Calculated properties

Q: What does PBE0-D3(BJ)/SMD//B3LYP-D4 give for the aqueous-phase reaction of Zn(OH)(OIn(OH)2(H2O))(H2O)2 with H2O2 to give In(OH)2(OOH)(H2O) and Zn(OH)2(H2O)2 (1 molar in pure water, molecules treated as undissociated, explicit solvent omitted) (remark: checked against only a few measurements)?
A: The ΔG_rxn at 25 °C is 77.2 kJ mol⁻¹.

Q: What does r²SCAN-D4/SMD//B3LYP-D4 give for the transformation of Si(CH3)(OSiH3)3 plus H2O into CH4 plus Si(OH)(OSiH3)3 under aqueous conditions (1 molar in pure water, molecules treated as undissociated, explicit solvent omitted) (remark: checked against only a few measurements)?
A: The ΔG_rxn at 25 °C is -99.1 kJ mol⁻¹.

Q: What does r²SCAN-D4/SMD//B3LYP-D4 give for the aqueous reaction CH3C(O)OOH + GeHF(GeH3)2 → CH3COOH + GeF(OH)(GeH3)2 (undissociated molecules at 1 mol/L in pure water, no explicit solvent) (remark: checked against only a few measurements)?
A: The ΔG_rxn at 25 °C is -367.6 kJ mol⁻¹.

Task: estimate the r²SCAN-D4/SMD//B3LYP-D4 result for the aqueous reaction H2O + Sn(OH)3(OIn(OH)2(H2O)) → In(OH)3(H2O) + Sn(OH)4 (undissociated molecules at 1 mol/L in pure water, no explicit solvent) (remark: checked against only a few measurements).
Answer: ΔG_rxn at 25 °C 1.7 kJ mol⁻¹

Q: What does DLPNO-CCSD(T)/CBS//B3LYP-D4 plus ωB97M-V/SMD solvation give for the reaction SiF(CH3)2(OSiH3) + H3PO4 → SiF(CH3)2(OP(O)(OH)2) + SiH3(OH) in aqueous solution (1 molar in pure water, molecules treated as undissociated, explicit solvent omitted) (remark: checked against only a few measurements)?
A: The ΔG_rxn at 25 °C is 8.3 kJ mol⁻¹.

Q: What does PBE0-D3(BJ)/SMD//B3LYP-D4 give for the transformation of H2O plus GaCl2(SbH2)(H2O) into GaCl2(OH)(H2O) plus SbH3 under aqueous conditions (1 molar in pure water, molecules treated as undissociated, explicit solvent omitted) (remark: checked against only a few measurements)?
A: The ΔG_rxn at 25 °C is 20.4 kJ mol⁻¹.

Task: estimate the LC-ωPBE-D3(BJ)/SMD//B3LYP-D4 result for the transformation of H2O plus InCl2(NH2)(H2O) into NH3 plus InCl2(OH)(H2O) under aqueous conditions (1 molar in pure water, molecules treated as undissociated, explicit solvent omitted) (remark: checked against only a few measurements).
Answer: ΔG_rxn at 25 °C 48.6 kJ mol⁻¹

Task: estimate the r²SCAN-D4/SMD//B3LYP-D4 result for the transformation of Si(OH)2(CH3)(OSiH3) plus HCl into SiCl(OH)2(CH3) plus SiH3(OH) under aqueous conditions (1 molar in pure water, molecules treated as undissociated, explicit solvent omitted) (remark: checked against only a few measurements).
Answer: ΔG_rxn at 25 °C 7.0 kJ mol⁻¹

Task: estimate the PBE0-D3(BJ)/SMD//B3LYP-D4 result for the transformation of Si(OH)3(CH3) plus H2O2 into Si(OH)3(OCH3) plus H2O under aqueous conditions (1 molar in pure water, molecules treated as undissociated, explicit solvent omitted) (remark: checked against only a few measurements).
Answer: ΔG_rxn at 25 °C -320.0 kJ mol⁻¹

Task: estimate the r²SCAN-D4/SMD//B3LYP-D4 result for Si(CH3)(OSiH3)3 + H3PO4 → CH4 + Si(OSiH3)3(OP(O)(OH)2) in aqueous solution (1 molar in pure water, molecules treated as undissociated, explicit solvent omitted) (remark: checked against only a few measurements).
Answer: ΔG_rxn at 25 °C -89.9 kJ mol⁻¹

Q: What does ωB97M-V/C-PCM//B3LYP-D4 give for the transformation of SiHF2(SiH3) plus H2O into SiF2(OH)(SiH3) plus H2 under aqueous conditions (1 molar in pure water, molecules treated as undissociated, explicit solvent omitted) (remark: checked against only a few measurements)?
A: The ΔG_rxn at 25 °C is -105.3 kJ mol⁻¹.

Task: estimate the ωB97M-V/SMD//B3LYP-D4 result for the aqueous reaction between Si(CH3)3(NHSi(OH)3) and H2O yielding Si(CH3)3(NH2) plus Si(OH)4 (1 molar in pure water, molecules treated as undissociated, explicit solvent omitted) (remark: checked against only a few measurements).
Answer: ΔG_rxn at 25 °C -35.2 kJ mol⁻¹ and electronic reaction energy -17.3 kJ mol⁻¹